Calculated properties

| Formula | Symmetry | Theory | Remark | Compression modulus [GPa] |
|---|---|---|---|---|
| Ca6Si2SO | C2/m | r2SCAN | - | 51 |
| HfAuIn | P-6m2 | MACE-MPA-0 (machine-learned potential) | - | 124 |
| Ca2GeO4 | Fddd | SevenNet-0 (machine-learned potential) | - | 92 |
| Cu2Mg2Ca | P-1 | MACE-MPA-0 (machine-learned potential) | - | 39 |
| Zr3Ge2 | P4/mbm | HSE06 | - | 134 |
| PbZrCaSrO6 | R3 | vdW-DF2 | - | 106 |
| BeCdSSe | P3m1 | PET-OMAD-S (machine-learned potential) | - | 63 |
| PdPt2Sb2 | R-3m | PBEsol | - | 144 |
| ZnAu11Ba | C2/m | PET-OMat-S (machine-learned potential) | - | 96 |
| AlAgSeS | I212121 | PBEsol | doubtful: the cell is unstable against strain in DFT | 67 |
| PtSnV2S7Te | Cm | SevenNet-0 (machine-learned potential) | - | 37 |
| SnCd2SiP4 | I-4 | SevenNet-l3i5 (machine-learned potential) | - | 57 |
| Co6Ir | P-6m2 | PBEsol | - | 248 |
| GaAlSe2 | Cm | r2SCAN+D3(BJ) | - | 31 |
| Pd6La2P | R-3m | PBEsol | - | 136 |
| Mg12Rb2CsAs9 | Cmmm | SevenNet-0 (machine-learned potential) | - | 23 |
| Ni5Rh2Co4 | P1 | MACE-MPA-0 (machine-learned potential) | - | 215 |
| Al4AsSb3 | I-42m | MACE-MPA-0 (machine-learned potential) | - | 56 |
| ZrMgLiNaSe4 | P2/m | PBEsol | - | 45 |
| Mg2HgZnSe2S2 | C2 | PBEsol | - | 57 |
| Ag4CoFeSc6 | Amm2 | SevenNet-0 (machine-learned potential) | - | 73 |
| AlWMo2 | P4/mmm | MACE-MPA-0 (machine-learned potential) | - | 217 |
| Hf2Ta2NbC5 | I4/mmm | SevenNet-l3i5 (machine-learned potential) | - | 279 |
| Au2NaCs3As2 | Pm | SevenNet-l3i5 (machine-learned potential) | - | 13 |
| PbIn2CaBr6 | R3 | SevenNet-0 (machine-learned potential) | - | 22 |
| Nb3Ti4C3N4 | I4mm | MACE-MPA-0 (machine-learned potential) | - | 282 |
| LiCu3ZrSe4 | P-43m | SevenNet-0 (machine-learned potential) | - | 44 |
| TeSe2O6 | P21/c | MACE-MPA-0 (machine-learned potential) | - | 36 |
| La2Sr | P-3m1 | PBEsol | - | 21 |
| AgAu3Hg4Se3S | P1 | PET-MAD-S 1.6 (machine-learned potential) | - | 31 |
| TaMoNiAl | F-43m | HSE06 | - | 201 |
| CrTl2F6 | P-3m1 | PBEsol | - | 29 |